[transition-state theory on rev-vdW-DF2//r2SCAN+rVV10] clean (110) facet of W, reaction [C7H17NO2Si]H* + Hf(NMe2)4 → [C7H17NO2Si]Hf(NMe2)3* + HNMe2 (Hf(NMe2)4 = tetrakis(dimethylamido)hafnium) at a full inhibitor layer of (3-aminopropyl)triethoxysilane (bound by APTES → SiC7H18NO2* + C2H5O*; 1.3 per nm²), 1.48 nm² cell, gas at 10 Pa (remark: not checked against measurements; the reference layer relaxed to a lower form; with estimated vibrations): log10 of the reverse rate constant in s⁻¹ (250 °C) = 7.8, Arrhenius activation energy of desorption of the gaseous product (250 °C) = 0.63 eV, log10 of the rate constant of desorption of the gaseous product in s⁻¹ (250 °C) = 12.1, log10 of the reaction probability per collision (250 °C) = -12.4